First-principles data

tetragonal KCl2 [No. 139] / DFT-HSE06 / lowest optical phonon at the zone centre (negative if imaginary): 34.20 cm⁻¹
tetragonal ordered Ba0.25Ca0.75Te [No. 123] / DFT-PBEsol / lowest optical phonon at the zone centre (negative if imaginary): 33.36 cm⁻¹ / mean electronic relative permittivity: 6.751 / long-wavelength refractive index (mean over directions): 2.598
rhombohedral CsSr2O6I [No. 148] / SevenNet-l3i5+D3(BJ) (machine-learned potential) / lowest optical phonon at the zone centre (negative if imaginary): 54.81 cm⁻¹
monoclinic RbKAuAs [No. 11] / DFT-r2SCAN / lowest optical phonon at the zone centre (negative if imaginary): 42.94 cm⁻¹
ZrWCoSi2 [I-4m2] / BEEF-vdW / lowest optical phonon at the zone centre (negative if imaginary): 111.8 cm⁻¹
monoclinic ordered Ta0.5Nb0.5As2 [No. 8], +3% uniaxial strain along [001], other dimensions held / GAM / lowest optical phonon at the zone centre (negative if imaginary): 108.1 cm⁻¹
orthorhombic Na2CdPbS2Se2 [No. 42] / PET-OMAD-S (machine-learned potential) / lowest optical phonon at the zone centre (negative if imaginary): 33.60 cm⁻¹
tetragonal ordered RuAl0.5Ga0.5 [No. 123] / HSE12 / lowest optical phonon at the zone centre (negative if imaginary): 102.5 cm⁻¹
Lu2CN2O2 [P63/mmc], on the lattice of Y2CN2O2 / DFT-PBEsol / lowest optical phonon at the zone centre (negative if imaginary): 26.00 cm⁻¹ / mean electronic relative permittivity: 4.160 / long-wavelength refractive index (mean over directions): 2.040 / birefringence (extraordinary less ordinary index): 0.340
trigonal In3Al3P2As4 [No. 156] / DFT-HSE06 / lowest optical phonon at the zone centre (negative if imaginary): 34.39 cm⁻¹
tetragonal Hf2Pd3Ag [No. 99] / MACE-MPA-0 (machine-learned potential) / lowest optical phonon at the zone centre (negative if imaginary): 70.84 cm⁻¹
Pb3Sn2S2Se3 [R3m], -1% biaxial strain in the (11-20) plane / DFT-r2SCAN / lowest optical phonon at the zone centre (negative if imaginary): -36.02 cm⁻¹
orthorhombic copper metagermanate, -1% uniaxial strain along [010] / rVV10 (remark: not the ground state) / lowest optical phonon at the zone centre (negative if imaginary): 58.77 cm⁻¹
orthorhombic NbV3Ni8 [No. 71], -0.5% biaxial strain in the (001) plane / DFT-r2SCAN / lowest optical phonon at the zone centre (negative if imaginary): -64.03 cm⁻¹
WTa2Pt [P4/mmm] / PET-OMAD-S (machine-learned potential) / lowest optical phonon at the zone centre (negative if imaginary): 74.62 cm⁻¹
orthorhombic lanthanum gallium oxide, -1.5% biaxial strain in the (001) plane / DFT-r2SCAN / lowest optical phonon at the zone centre (negative if imaginary): 36.77 cm⁻¹ / mean electronic relative permittivity: 4.644 / long-wavelength refractive index (mean over directions): 2.155
tetragonal Ti4RuPd [No. 123], -1% biaxial strain in the (001) plane / DFT-PBEsol / lowest optical phonon at the zone centre (negative if imaginary): 105.8 cm⁻¹
SrZrSi2O7 [C2] / DFT-PBEsol / lowest optical phonon at the zone centre (negative if imaginary): 54.21 cm⁻¹ / mean electronic relative permittivity: 3.431 / long-wavelength refractive index (mean over directions): 1.852
cubic magnesium fluorotitanate [No. 225] / SOGGA / lowest optical phonon at the zone centre (negative if imaginary): 15.66 cm⁻¹ / mean electronic relative permittivity: 2.225 / long-wavelength refractive index (mean over directions): 1.492 / birefringence (extraordinary less ordinary index): 0.000
rhombohedral Bi2S2Se [No. 166], -0.8% uniaxial strain along [1-100] / r²SCAN+D3(BJ) / lowest optical phonon at the zone centre (negative if imaginary): 42.34 cm⁻¹
Sc3As2S [Immm] / DFT-HSE06 / lowest optical phonon at the zone centre (negative if imaginary): 118.0 cm⁻¹
orthorhombic Sr3PdAs4 [No. 71], -1.2% biaxial strain in the (001) plane / MACE-MPA-0 (machine-learned potential) / lowest optical phonon at the zone centre (negative if imaginary): 56.41 cm⁻¹
orthorhombic Cs2PtCl2Br2 [No. 25], -3% biaxial strain in the (001) plane / PET-OMAD-S (machine-learned potential) / lowest optical phonon at the zone centre (negative if imaginary): 50.27 cm⁻¹
CdZnTe2 [R3m] / MACE-MPA-0 (machine-learned potential) / lowest optical phonon at the zone centre (negative if imaginary): 23.67 cm⁻¹